DFT results

| compound | symmetry | case | theory | remark | result |
|---|---|---|---|---|---|
| the product complex of the gas-phase ligand exchange BBr3 + AlCl3 → BBr2Cl + AlBrCl2 | - | singlet | ωB97M-V//ωB97X-D3(BJ) | not checked against measurements | enthalpy change from the free reactants at 298 K -43.7 kJ mol⁻¹ |
| BF3 adsorbed on bare NiAl(110) | - | coverage 1.08 per nm², intact | rev-vdW-DF2 | the same calculation in r2SCAN+rVV10 missed its lab check | electronic adsorption energy ΔE_ads, exothermic negative -0.22 eV |
| Ru(0001) with a quarter monolayer of atomic oxygen adsorbed at hcp hollows in a (2×2) arrangement | - | N atom (bonded to 2 C and Zr, and to Ru of the surface) of intact adsorbed ZrCp(NMe2)3, adsorbate coverage of 0.99 per nm² | r2SCAN ΔSCF on r2SCAN+rVV10 geometries | not checked against measurements | N 1s binding energy shift relative to N bonded to 2 C and Zr in gas-phase CpZr(NMe2)3, with the work function of the adsorbate-free surface added 0.30 eV; initial-state part of the N 1s shift (relative to N bonded to 2 C and Zr in gaseous ZrCp(NMe2)3, after adding the adsorbate-free surface's work function) 2.59 eV; final-state (screening) part of the N 1s shift (relative to N bonded to 2 C and Zr in gaseous ZrCp(NMe2)3, after adding the adsorbate-free surface's work function) -2.29 eV |
| slab model of the orthorhombic Pca21 HfO2 (100) surface (free-standing, 5 cation layers) | - | bulk polarization along c, pristine surfaces | one-shot HSE06 on r2SCAN+rVV10 orbitals and geometries | not checked against measurements | surface energy γ (mean of both faces) 1.52 J m-2; relative energy ΔE referenced to monoclinic P21/c bulk 550.3 meV per cation; ΔE_bulk of the parent phase relative to the m-phase (P21/c) 71.9 meV per cation |
| reaction of CH3C(O)OOH with SiH(SiH3)2(OSiH3) in water to give CH3COOH and SiH(SiH3)(OSiH3)2 | - | 1 M in pure H2O, no dissociation, no explicit solvent waters | DLPNO-CCSD(T)/CBS//B3LYP-D4 plus ωB97M-V/SMD solvation | checked against only a few measurements | change in Gibbs energy on reaction at 25 °C -537.8 kJ mol⁻¹ |
| otherwise H-covered Si(110) | - | band of the antisymmetric deformation of SiH3 bonded to Si (2 modes per cell) at the reacting site after the step SiH4(g) → SiH3* + H* (at two bonded surface atoms (bare Si and bare Si)), 1.3 nm² cell | rev-vdW-DF2 | the product may have lower forms | harmonic vibrational frequency (intensity-weighted average) 904 cm^-1 |
| solid Mg(C8H21N2Si)2 (C8H21N2Si has SMILES CN(C)CCC[N-][Si](C)(C)C) | - | molecular crystal, space group P-1, Z = 4 in the primitive cell | r2SCAN-D4//rev-vdW-DF2 | the same calculation in rev-vdW-DF2 missed its lab check on differences between like compounds | electronic sublimation energy (no vibrational corrections) 112.1 kJ mol⁻¹; enthalpy of sublimation at 298 K, estimated as the static sublimation energy minus 2RT 107.2 kJ mol⁻¹; D4 dispersion correction to the static sublimation energy 76.3 kJ mol⁻¹ |
| HfSiO4 | I41/amd | N on O's site, charge +2, spin 1/2, about C1 symmetry, nucleus: Si with 3 O at 1.59 to 1.60 Å and 1 N at 1.84 Å, 1.84 Å from the atom with the most spin | HSE | a lower, rearranged state exists; the isotropic part lacks core polarization | smallest-magnitude principal value of the ²⁹Si hyperfine tensor 22.1 MHz; middle principal silicon-29 HFC value by magnitude 22.3 MHz; silicon-29 hyperfine interaction along the principal axis of strongest coupling 22.6 MHz |
| GaP (gallium phosphide) | - | native gallium interstitial (Ga_i), charge 0, spin 1/2, about Cs symmetry, nucleus: P with 4 Ga at 2.33 to 2.36 Å, 5.16 Å from the atom with the most spin | PBEsol on HSE06 geometries | this charge is never the stable one; the state is in doubt | local spin population from Voronoi analysis 0.013 electrons |
| fluorinated wurtzite ZnO(0001), with 5.6 bridging F per nm² | - | etch step *ZnF2 + *O + HF(g) + H2O(g) → *ZnF2-F + *O-H + H2O(g) (HF splitting its H-F bond over ZnF2 and O, with H2O as the proton's relay), in-plane supercell area: 1.08 nm2 | rev-vdW-DF2//r2SCAN+rVV10 | not checked against measurements; other bonds change too; the polar slab has an unscreened field; the product isn't quite the equation's | reaction energy from the separated reactants to the separated products -0.57 eV; ΔE_rxn (separated reactants → adsorbed products, before desorption) -1.58 eV; E_des(product) 1.02 eV |
| aqueous cleavage of the Si-N bond of Si(OH)3-NH2 (a cluster model of silicon nitride) by water (helped by NH4⁺) | - | 3 additional explicit water molecules, 1 M etchant, associative mechanism | ωB97M-V/SMD//B3LYP-D4 | this method missed its lab check; the change with temperature is unreliable; ωB97M-V's Si-N barriers are far below those from measured etch rates | maximum Gibbs energy rise from the reactants or any minimum to a later transition state at 80 °C 49.2 kJ mol⁻¹; per-bond log10 TST rate (rate in s⁻¹) for 1 M etchant at T = 80 °C 5.6 |
| interstitial H near the interface of amorphous Al2O3 on amorphous InGa3Zn2O8 | - | 5.5 Å into the amorphous InGa3Zn2O8 from interface 2, bonded to 1 O at charge +1, bonded to 2 Ga at charge -1 | HSE | one site in one model; one charge is only metastable; this method missed its lab check | E(+1/0) − E_V, with E_V of amorphous InGa3Zn2O8 5.68 eV; depth of the (+1/0) defect level below the conduction band edge of amorphous InGa3Zn2O8 -2.82 eV; E(+1/0) − E_V, with E_V of amorphous Al2O3 5.28 eV; depth of the (+1/0) defect level below the conduction band edge of amorphous Al2O3 0.16 eV |